Simulation summary

ZnO, Ce_Zn, q = +2, defect density 1×10²⁰ cm⁻³, without phonon-carrier scattering by r²SCAN + T-matrix and Boltzmann transport (remark: this method missed its lab check on dopants that give free carriers) -> average inverse relaxation time for phonon-defect scattering at 1.5 THz (mass term only) 2.1 ns⁻¹, average inverse relaxation time for phonon-defect scattering at 2 THz (mass term only) 13 ns⁻¹, average inverse relaxation time for phonon-defect scattering at 3 THz (mass term only) 27 ns⁻¹, average inverse relaxation time for phonon-defect scattering at 4 THz (mass term only) 20 ns⁻¹
ZnTe, As_Zn, q = +1, defect density 1×10²⁰ cm⁻³, without phonon-carrier scattering by HSE06 (partly with r²SCAN force constants) + T-matrix and Boltzmann transport (remark: the same calculation in r2SCAN missed its lab check on dopants that give free carriers; from a small supercell, whose images affect the defect strongly) -> average inverse relaxation time for phonon-defect scattering at 0.5 THz (mass term only) 0.00055 ns⁻¹, average inverse relaxation time for phonon-defect scattering at 1 THz (mass term only) 0.017 ns⁻¹, average inverse relaxation time for phonon-defect scattering at 1.5 THz (mass term only) 0.30 ns⁻¹, average inverse relaxation time for phonon-defect scattering at 2 THz (mass term only) 0.48 ns⁻¹
zinc-blende Ge0.5Si0.5 in F-43m, Rh_Si, ordered host, 1×10²⁰ defects per cm³ in charge state 0, spin 2S = 1 by r²SCAN + T-matrix and Boltzmann transport (remark: this method missed its lab check; leaves out scattering by the defect's spin or reorientation; rough, as its electronic state depends on the k-points; the real, disordered material conducts heat much less well) -> average inverse relaxation time for phonon-defect scattering at 0.5 THz (mass term only) 0.011 ns⁻¹, average inverse relaxation time for phonon-defect scattering at 1 THz (mass term only) 0.20 ns⁻¹, average inverse relaxation time for phonon-defect scattering at 1.5 THz (mass term only) 1.5 ns⁻¹, average inverse relaxation time for phonon-defect scattering at 2 THz (mass term only) 9.8 ns⁻¹, average inverse relaxation time for phonon-defect scattering at 3 THz (mass term only) 45 ns⁻¹, average inverse relaxation time for phonon-defect scattering at 4 THz (mass term only) 21 ns⁻¹
ZnInGaO4 in R3m, Si_Zn, ordered host, 1×10²⁰ defects per cm³ in charge state +2, excluding free-carrier scattering by HSE06 (partly with r²SCAN force constants) + T-matrix and Boltzmann transport (remark: the same calculation in r2SCAN missed its lab check on dopants that give free carriers; the real, disordered material conducts heat much less well) -> average inverse relaxation time for phonon-defect scattering at 1.5 THz (mass term only) 0.15 ns⁻¹
ZnSe, P_Se, q = -1, defect density 1×10²⁰ cm⁻³, without phonon-carrier scattering by r²SCAN + T-matrix and Boltzmann transport (remark: this method missed its lab check on dopants that give free carriers) -> average inverse relaxation time for phonon-defect scattering at 0.5 THz (mass term only) 0.0091 ns⁻¹, average inverse relaxation time for phonon-defect scattering at 1 THz (mass term only) 0.17 ns⁻¹, average inverse relaxation time for phonon-defect scattering at 1.5 THz (mass term only) 1.0 ns⁻¹, average inverse relaxation time for phonon-defect scattering at 2 THz (mass term only) 5.1 ns⁻¹, average inverse relaxation time for phonon-defect scattering at 3 THz (mass term only) 13 ns⁻¹
beta-Ga2O3 in C2/m, S on O's site, threefold (two octahedral Ga neighbors) O site, charge +2, S relaxed off the site, no free-carrier scattering, 1e20 defects/cm³ by PBEsol (partly with r²SCAN force constants) + T-matrix and Boltzmann transport (remark: the same calculation in r2SCAN missed its lab check on dopants that give free carriers; the longest shear waves are probably too slow) -> average inverse relaxation time for phonon-defect scattering at 1 THz (mass term only) 0.0047 ns⁻¹
AlN, Si_N, q = +1, S = 2/2, without phonon–carrier scattering, n_def = 1×10²⁰ cm⁻³ by PBEsol (partly with r²SCAN force constants) + T-matrix and Boltzmann transport (remark: the same calculation in r2SCAN missed its lab check on dopants that give free carriers; leaves out scattering by the defect's spin or reorientation; from a small supercell, whose images affect the defect strongly; sensitive to a small gap between the defect's levels) -> average inverse relaxation time for phonon-defect scattering at 2 THz (mass term only) 0.037 ns⁻¹, average inverse relaxation time for phonon-defect scattering at 3 THz (mass term only) 0.20 ns⁻¹, average inverse relaxation time for phonon-defect scattering at 4 THz (mass term only) 0.71 ns⁻¹, average inverse relaxation time for phonon-defect scattering at 6 THz (mass term only) 6.0 ns⁻¹, average inverse relaxation time for phonon-defect scattering at 8 THz (mass term only) 12 ns⁻¹, average inverse relaxation time for phonon-defect scattering at 12 THz (mass term only) 8.8 ns⁻¹
InN, Hf_In, q = +1, defect density 1×10²⁰ cm⁻³, without phonon-carrier scattering by PBEsol (partly with r²SCAN force constants) + T-matrix and Boltzmann transport (remark: the same calculation in r2SCAN missed its lab check on dopants that give free carriers; the host's gap nearly or wholly closes in this functional) -> average inverse relaxation time for phonon-defect scattering at 0.5 THz (mass term only) 0.0069 ns⁻¹, average inverse relaxation time for phonon-defect scattering at 1 THz (mass term only) 0.13 ns⁻¹, average inverse relaxation time for phonon-defect scattering at 1.5 THz (mass term only) 0.88 ns⁻¹, average inverse relaxation time for phonon-defect scattering at 2 THz (mass term only) 5.2 ns⁻¹, average inverse relaxation time for phonon-defect scattering at 3 THz (mass term only) 16 ns⁻¹, average inverse relaxation time for phonon-defect scattering at 4 THz (mass term only) 12 ns⁻¹
GaSb, Ta_Ga, defect conc. 1E20/cm³, zero charge, 2 unpaired e⁻ by PBEsol (partly with r²SCAN force constants) + T-matrix and Boltzmann transport (remark: the same calculation in r2SCAN missed its lab check; leaves out scattering by the defect's spin or reorientation; the host's gap nearly or wholly closes in this functional; sensitive to a small gap between the defect's levels) -> average inverse relaxation time for phonon-defect scattering at 0.5 THz (mass term only) 0.068 ns⁻¹, average inverse relaxation time for phonon-defect scattering at 1 THz (mass term only) 3.7 ns⁻¹, average inverse relaxation time for phonon-defect scattering at 1.5 THz (mass term only) 29 ns⁻¹, average inverse relaxation time for phonon-defect scattering at 2 THz (mass term only) 15 ns⁻¹, average inverse relaxation time for phonon-defect scattering at 3 THz (mass term only) 4.8 ns⁻¹
3C-SiC, Cu_Si, q = -1, S = 2/2, without phonon–carrier scattering, n_def = 1×10²⁰ cm⁻³ by PBEsol (partly with r²SCAN force constants) + T-matrix and Boltzmann transport (remark: the same calculation in r2SCAN missed its lab check on dopants that give free carriers; leaves out scattering by the defect's spin or reorientation; rough, as its electronic state depends on the k-points; sensitive to a small gap between the defect's levels) -> average inverse relaxation time for phonon-defect scattering at 2 THz (mass term only) 0.14 ns⁻¹, average inverse relaxation time for phonon-defect scattering at 3 THz (mass term only) 0.86 ns⁻¹, average inverse relaxation time for phonon-defect scattering at 4 THz (mass term only) 3.9 ns⁻¹, average inverse relaxation time for phonon-defect scattering at 6 THz (mass term only) 66 ns⁻¹, average inverse relaxation time for phonon-defect scattering at 8 THz (mass term only) 95 ns⁻¹, average inverse relaxation time for phonon-defect scattering at 12 THz (mass term only) 44 ns⁻¹
c-In2O3, Zn_In, In site of C2 symmetry, q = +3, 2 unpaired e⁻, no free-carrier scattering, n_d = 1×10²⁰ cm⁻³ by HSE06 (partly with r²SCAN force constants) + T-matrix and Boltzmann transport (remark: the same calculation in r2SCAN missed its lab check on dopants that give free carriers; leaves out scattering by the defect's spin or reorientation; rough, as an atom is too loosely held to be harmonic) -> average inverse relaxation time for phonon-defect scattering at 0.5 THz (mass term only) 0.0027 ns⁻¹, average inverse relaxation time for phonon-defect scattering at 1 THz (mass term only) 0.042 ns⁻¹, average inverse relaxation time for phonon-defect scattering at 1.5 THz (mass term only) 0.21 ns⁻¹, average inverse relaxation time for phonon-defect scattering at 2 THz (mass term only) 0.67 ns⁻¹, average inverse relaxation time for phonon-defect scattering at 3 THz (mass term only) 4.1 ns⁻¹, average inverse relaxation time for phonon-defect scattering at 4 THz (mass term only) 18 ns⁻¹
beta-Si3N4, Ir_Si, q = +1, defect density 1×10²⁰ cm⁻³, without phonon-carrier scattering by HSE06 (partly with r²SCAN force constants) + T-matrix and Boltzmann transport (remark: the same calculation in r2SCAN missed its lab check on dopants that give free carriers; this method makes the pure crystal's conductivity far too high) -> average inverse relaxation time for phonon-defect scattering at 2 THz (mass term only) 7.4 ns⁻¹, average inverse relaxation time for phonon-defect scattering at 3 THz (mass term only) 110 ns⁻¹, average inverse relaxation time for phonon-defect scattering at 4 THz (mass term only) 430 ns⁻¹, average inverse relaxation time for phonon-defect scattering at 6 THz (mass term only) 140 ns⁻¹, average inverse relaxation time for phonon-defect scattering at 8 THz (mass term only) 83 ns⁻¹, average inverse relaxation time for phonon-defect scattering at 12 THz (mass term only) 72 ns⁻¹